InGaZnO4 with an amorphous structure, reaction In-O + NH3 → In-NH2 + H-O of one molecule with one In-O bond, at one 2.27 Å bond picked for a low product, with the attacked In bonded to 5 O, and the leaving O to 1 Ga, 2 Zn and 1 In at angles of 90°, 95° and 118° to the bond, in the product | r²SCAN+rVV10 (remark: a learned potential made the glass; other bonds change too; the attacked bond doesn't fully break) | internuclear distance r between the attacked indium and the leaving oxygen: 2.39 Å | In–N distance (attacked atom to the molecule's N): 2.27 Å | distance between the attacking molecule's nitrogen and the transferring hydrogen: 4.20 Å | distance of the transferred hydrogen atom from the leaving oxygen atom: 1.02 Å